Simulation summary

Within r2SCAN on r2SCAN+rVV10 geometries, a Zr atom (bonded to 4 Cl, and to Ge of the surface) of intact adsorbed ZrCl4 on clean Ge(100)-p(2×2) surface with asymmetric dimers (coverage 0.78 per nm²) is found to have a ground-state QTAIM charge of Zr of 2.19 e.
Within PBEsol on HSE06 geometries, a Te–Pt defect pair (Te<sub>Si</sub>–Pt<sub>Si</sub>) in Si (charge +1, spin 1/2, about Cs symmetry) is found to have a total spin-up minus spin-down population of the Pt atoms of 0.16 electrons, a total spin-up minus spin-down population of the Si atoms of 0.82 electrons and a total spin-up minus spin-down population of the Te atoms of 0.02 electrons.
Within LDA, a bilayer of MoSiGeN4 (N-Si-N-Mo-N-Ge-N from the bottom) on WSi2N4 sliding from AbBcBbA BaAcAaB to AbBcBbA CbBaBbC stacking (sites lettered from the bottom, anions in capitals, strained to a common lattice) (remark: not checked against measurements; the LDA lacks long-range dispersion) is found to have an interlayer binding energy (in AbBcBbA BaAcAaB stacking) of 12.93 meV/Å².
Within r2SCAN ΔSCF on r2SCAN+rVV10 geometries, a surface O atom (bonded to H and Si, and to Nb of the adsorbate; 3.3 Å below the adsorbate-free surface's top heavy atom) beside intact adsorbed NbCl5 on silylated SiO<sub>2</sub> (α-cristobalite, (101) face) with 2.4 –OSi(CH₃)₃ and 2.4 residual OH per nm² (coverage 0.61 per nm²) (remark: its lab check passed, but had no case like this; one of several forms of this termination) is found to have an O 1s binding energy (referenced to the vacuum level of the adsorbate-free surface, calibrated to one measured line) of 538.65 eV, an O 1s BE shift from the substrate signal of 1.38 eV, an initial-state contribution to the O 1s core-level shift relative to the substrate peak of 1.48 eV and a final-state contribution to the O 1s core-level shift relative to the substrate peak of -0.10 eV.
Al(acac)Cl adsorbed on Al-terminated Ni2Al3(10-11) (acac: acetylacetonate) was studied in rev-vdW-DF2, where its aluminum–chlorine bond length in the adsorbate equals 2.13 Å.
Pca2₁ HfO<sub>2</sub> with 6.25% Sc on cation sites, compensated by vacancies on 1.56% of O sites (clamped to the polar phase's (001) plane at -1% biaxial strain, in its own lowest orientation, one quasi-random Hf30Sc2O63 cell) was studied in r²SCAN (remark: not checked against measurements), where its short lattice constant of the pseudocubic cell equals 4.980 Å, its length of the middle pseudocubic axis equals 5.102 Å and its longest pseudocubic axis equals 5.188 Å.
Ir migration by the vacancy mechanism in PtAl2 in Fm-3m (on Al's site, paired with a vacancy of Al) was studied in r²SCAN (remark: not checked against measurements), where its solute–vacancy binding enthalpy at 0 K (positive when the pair is bound) equals 1.08 eV.
An interstitial Sb atom (Sb<sub>i</sub>) in θ-Al<sub>2</sub>O<sub>3</sub> (in the lowest form on its migration path) was studied in PBEsol (remark: not checked against measurements), where its relaxation volume at charge -1, Fermi level at the top of the valence band equals 29.3 Å³ and its V<sub>rel</sub> (q = -1, E<sub>F</sub> = CBM) equals 22.1 Å³.
Within RPBE//rev-vdW-DF2, the reaction Si(CH3)(N(C(CH3)(NCH3))(CH3))* → SiN(C(CH3)(NCH3))(CH3)* + CH3* on Ni(111) (remark: not checked against measurements) is found to have a ΔE<sub>rxn</sub> (species adsorbed separately) of 0.21 eV.
Within r²SCAN, a Zn atom (bonded to 5 O; 3.96 Å from the defect) at an O vacancy (charge 0; the missing O was bonded to 4 Zn; nearest metals Zn at 1.7 Å, Zn at 1.7 Å, Zn at 1.8 Å, Zn at 2.4 Å and Zn at 3.2 Å) in amorphous In-Zn-O with In:Zn = 1:5 (remark: not checked against measurements; a learned potential made the glass; with the core hole its sign may differ) is found to have a Zn 1s binding energy shift in the initial-state approximation, relative to the Zn mean in the pristine film of -0.37 eV and an initial-state Zn 1s core-level shift (CLS) from the same atom's binding energy in the pristine structure of 0.13 eV.
Ba on Zr's site in HfZrO4 in Cmmm was studied in r²SCAN (remark: this charge state isn't settled), where its shortest Ba–O separation, defect charge +2 equals 2.38 Å, its barium displacement from the lattice site in the +2 charge state equals 0.80 Å, its shortest Ba–O separation, defect charge -1 equals 2.40 Å, its barium displacement from the lattice site in the -1 charge state equals 0.52 Å, its shortest Ba–O separation, defect charge -2 equals 2.41 Å and its barium displacement from the lattice site in the -2 charge state equals 0.35 Å.
initially bare tetragonal SrTiO3(001), TiO2-ended, after adsorbing 5.0 HBr per nm² (1.21 nm² cell) was studied in rev-vdW-DF2//r2SCAN+rVV10 (remark: a rebuilt layer, which a real surface needn't reach), where its vacuum level shift relative to the unmodified surface, referenced to the electrostatic potential deep in the slab equals 1.11 eV.
the reaction Ru(C2H5)Cp(CO)2* + O* → Ru(C2H4)Cp(CO)2* + OH* on Ru(10-11) was studied in rev-vdW-DF2 (remark: this method missed its lab check; the barrier may be far too high, as the path may not begin at the reactant's lowest pose; only an estimate, as no saddle converged; further bonds break past the saddle), where its transition-state energy relative to the separately adsorbed reactants equals 1.21 eV.
the Ti_Co defect 1.9 Å beneath the Co/Si-terminated (110) surface of CoSi<sub>2</sub> (Ti relaxes off the site) was studied in RPBE on rescaled rev-vdW-DF2 geometries (remark: the same calculation in rev-vdW-DF2 missed its lab check on pure metals; metastable, as the impurity lies lower away from the site; reference state: metastable, as the impurity lies lower away from the site), where its E<sub>segr</sub> from a like site at 3.8 Å depth to this site (negative if exothermic) equals -0.52 eV.
Within PBEsol on HSE06 geometries, a Ge dangling bond (backed by two Ge and one O) with P in place of the Ge (charge 0; 0.3 Å into the Ge from the interface; nearest its centre are P at 0.0 Å, O at 1.7 Å and Ge at 2.4 Å) in a stack of HfO<sub>2</sub> layer on the (001) surface of germanium (remark: atoms' shifts narrowly missed their lab check; one small model of the interface; includes a wider rearrangement of the stack) is found to have a defect-induced initial-state ΔE<sub>B</sub>(O 1s) for one atom at a distance of 1.7 Å from the defect center of 0.60 eV, an initial-state contribution to the defect-induced Ge 2p binding-energy shift ΔE<sub>B</sub>, averaged over 2 atoms at a distance of 2.4 Å from the defect center of 0.01 eV, a defect-induced initial-state ΔE<sub>B</sub>(O 1s) for one atom at a distance of 3.3 Å from the defect center of -0.09 eV, a defect-induced initial-state ΔE<sub>B</sub>(Ge 2p) for one atom at a distance of 3.4 Å from the defect center of 0.17 eV, a defect-induced initial-state ΔE<sub>B</sub>(O 1s) for one atom at a distance of 3.5 Å from the defect center of -0.10 eV and a defect-induced initial-state ΔE<sub>B</sub>(Hf 4f) for one atom at a distance of 3.6 Å from the defect center of 0.19 eV.
Fe substituting for Al (Fe<sub>Al</sub>) in rhombohedral perovskite LaAlO<sub>3</sub> (net spin 5 μB at charge 0 and 4 μB at charge -1) was studied in DD-r2SCAN (remark: such values missed their lab check), where its E<sub>rel</sub> (q = 0, from the q = -1 geometry) equals 1.06 eV, its HR factor, q = 0, starting at the q = -1 geometry equals 22, its effective phonon energy at charge 0, 0/-1 configuration coordinate equals 40 meV, its E<sub>rel</sub> (q = -1, from the q = 0 geometry) equals 1.04 eV, its HR factor, q = -1, starting at the q = 0 geometry equals 23 and its effective phonon energy at charge -1, 0/-1 configuration coordinate equals 39 meV.